Al2AsN (space group Cm), +1% biaxial strain in the (010) plane; revTPSS; density of states N(E) averaged over approximately E_F ± 0.2 eV: 0.051 states/eV per atom
1T-titanium(IV) selenide, (0001) biaxial strain, ε_∥ = -3.6%, ε_⊥ = 0; LDA+SOC; density of states N(E) averaged over approximately E_F ± 0.2 eV: 0.350 states/eV per atom; mean carrier speed at the Fermi energy: 4.953 10⁵ m/s
NiCo2Ti3Si3 (space group Amm2, #38); r2SCAN meta-GGA; density of states N(E) averaged over approximately E_F ± 0.2 eV: 0.646 states/eV per atom
ordered W0.875Mo0.125 (space group P-4m2, #115), ε_[110] = +3%, uniaxial; optB88-vdW; density of states N(E) averaged over approximately E_F ± 0.2 eV: 0.367 states/eV per atom
Sn2NiCu2Ag3 (space group Amm2, #38), ε_biax = -0.75% in the (010) plane; RPBE; density of states N(E) averaged over approximately E_F ± 0.2 eV: 0.408 states/eV per atom
AgIn2Sr (space group P4/mmm, #123); r2SCAN+D3(BJ); density of states N(E) averaged over approximately E_F ± 0.2 eV: 0.335 states/eV per atom; mean carrier speed at the Fermi energy: 7.529 10⁵ m/s
CoRuNb (space group Imma, #74); DFT (PBEsol); density of states N(E) averaged over approximately E_F ± 0.2 eV: 1.349 states/eV per atom; arithmetic mean of the Voigt and Reuss shear moduli: 112.4 GPa; E_Hill: 296.1 GPa
HgPbO2 (space group Pmma, #51); DFT (PBE); density of states N(E) averaged over approximately E_F ± 0.2 eV: 0.232 states/eV per atom
La2CoSnO6 (space group Fm-3m); DFT (PBEsol); density of states N(E) averaged over approximately E_F ± 0.2 eV: 0.615 states/eV per atom; spin polarisation of the electronic states near the Fermi level: -80.78 %; highest spin magnetic moment among all atomic sites: 2.417 μ_B
γ-titanium monoaluminide, ε_biax = +2.4% in the (100) plane; DFT (PBEsol); density of states N(E) averaged over approximately E_F ± 0.2 eV: 0.923 states/eV per atom; mean carrier speed at the Fermi energy: 3.673 10⁵ m/s; strain energy per atom: 12.74 meV per atom; mean in-plane normal stress in the tension-positive convention: 5.194 GPa
B2 LiAg; PBEsol+D3(BJ); density of states N(E) averaged over approximately E_F ± 0.2 eV: 0.293 states/eV per atom; mean carrier speed at the Fermi energy: 10.31 10⁵ m/s; arithmetic mean of the Voigt and Reuss shear moduli: 20.13 GPa; E_Hill: 54.59 GPa; c11: 70.99 GPa; c12: 59.32 GPa
SnHgAg2 (space group F-43m, #216); AM05; density of states N(E) averaged over approximately E_F ± 0.2 eV: 0.406 states/eV per atom; mean carrier speed at the Fermi energy: 9.939 10⁵ m/s
NiTi3Si4 (space group Pm, #6); AM05; density of states N(E) averaged over approximately E_F ± 0.2 eV: 0.490 states/eV per atom
BiGaZn6 (space group R-3m, #166), cell parameters taken from Cd6GaBi; DFT (PBE); density of states N(E) averaged over approximately E_F ± 0.2 eV: 0.449 states/eV per atom
Sn2CuPt (space group Pnnm, #58), ε_biax = +1.5% in the (001) plane; DFT-LDA; density of states N(E) averaged over approximately E_F ± 0.2 eV: 0.385 states/eV per atom
Al2Co4NbTi (space group Pmm2, #25), +2% strain along the [001] axis, no transverse cell relaxation; DFT (PBEsol); density of states N(E) averaged over approximately E_F ± 0.2 eV: 0.971 states/eV per atom; strain energy per atom: 3.634 meV per atom; uniaxial stress σ (positive in tension): 4.815 GPa
TaCrSe4, two-dimensional structure, ε_xx = +1.6%, other strain components zero, x ∥ shortest lattice vector; optB88-vdW; density of states N(E) averaged over approximately E_F ± 0.2 eV: 0.355 states/eV per atom; spin polarisation of the electronic states near the Fermi level: 10.57 %; highest spin magnetic moment among all atomic sites: 2.561 μ_B
MnP-type iridium monosilicide, at 7.5 GPa; MS2; density of states N(E) averaged over approximately E_F ± 0.2 eV: 0.349 states/eV per atom
Ni2PdFe (space group P4/mmm, #123); revTPSS; density of states N(E) averaged over approximately E_F ± 0.2 eV: 0.718 states/eV per atom; spin polarisation of the electronic states near the Fermi level: -58.26 %; highest spin magnetic moment among all atomic sites: 3.044 μ_B
Sn4CGe3 (space group Amm2); r2SCAN meta-GGA; density of states N(E) averaged over approximately E_F ± 0.2 eV: 0.143 states/eV per atom
MnTiSr2O6 (space group P4/mmm, #123), ε_biax = +0.8% in the (001) plane; DFT (PBE) (remark: not the ground state; doubtful); density of states N(E) averaged over approximately E_F ± 0.2 eV: 0.104 states/eV per atom; spin polarisation of the electronic states near the Fermi level: 54.80 %
CuAu2LiSe2 (space group P-6m2, #187); DFT-LDA (remark: doubtful); density of states N(E) averaged over approximately E_F ± 0.2 eV: 0.153 states/eV per atom
WNbS4, two-dimensional structure, biaxially strained in plane by +3.6%; GFN1-xTB (tight binding); density of states N(E) averaged over approximately E_F ± 0.2 eV: 0.932 states/eV per atom; strain energy per atom: 23.81 meV per atom; average in-plane stress (tensile positive): 3.082 N/m
Mn (space group Im-3m); DFT-LDA; density of states N(E) averaged over approximately E_F ± 0.2 eV: 2.100 states/eV per atom; mean carrier speed at the Fermi energy: 3.215 10⁵ m/s
GeBi2Se2Te2 (space group R-3m, #166); DFT-LDA; density of states N(E) averaged over approximately E_F ± 0.2 eV: 0.139 states/eV per atom
NbMo4 (space group I4/mmm); DFT-LDA (remark: doubtful); density of states N(E) averaged over approximately E_F ± 0.2 eV: 0.896 states/eV per atom
BiTh2N2 (space group I4/mmm, #139), at 1 GPa; DFT-LDA; density of states N(E) averaged over approximately E_F ± 0.2 eV: 0.170 states/eV per atom
Co2RhRu (space group P3m1, #156), ε_biax = -1.5% in the (0001) plane; DFT (PBE); density of states N(E) averaged over approximately E_F ± 0.2 eV: 1.014 states/eV per atom; mean carrier speed at the Fermi energy: 3.764 10⁵ m/s; spin polarisation of the electronic states near the Fermi level: -10.12 %; highest spin magnetic moment among all atomic sites: 1.762 μ_B
NiLuC2 (space group Amm2, #38); DFT (PBE); density of states N(E) averaged over approximately E_F ± 0.2 eV: 0.276 states/eV per atom; mean carrier speed at the Fermi energy: 3.915 10⁵ m/s; isotropically averaged Drude plasma energy: 3.265 eV; directionally averaged resistivity–mean free path product: 20.76 10⁻¹⁶ Ω m²
Ni6CoMn (space group P4/mmm, #123), +3% strain along the [001] axis, no transverse cell relaxation; DFT (PBE); density of states N(E) averaged over approximately E_F ± 0.2 eV: 1.163 states/eV per atom; spin polarisation of the electronic states near the Fermi level: -66.95 %; highest spin magnetic moment among all atomic sites: 3.440 μ_B; strain energy per atom: 7.795 meV per atom; uniaxial stress σ (positive in tension): 7.151 GPa
WNbN2Cl2 (space group Cm, #8), ε_biax = -2.4% in the (100) plane; PBE+D3(BJ); density of states N(E) averaged over approximately E_F ± 0.2 eV: 0.330 states/eV per atom; strain energy per atom: 22.89 meV per atom; mean in-plane normal stress in the tension-positive convention: -10.43 GPa
Ga2In2N3As (space group P3m1, #156); optB88-vdW (remark: doubtful: the k-mesh, or the interpolation on it, may be too coarse); density of states N(E) averaged over approximately E_F ± 0.2 eV: 0.186 states/eV per atom